1. rutile (titania), (100)-oriented surface, 4.6 Å film: r²SCAN E$_{vac}$ − E$_{CBM}$ 4.68 eV; vs experiment: TiO2 (rutile, P42/mnm): electron affinity = 4 eV (single crystal, vacuum-reduced n-type, derived using Au work function 4.9 eV, Au Schottky barrier height)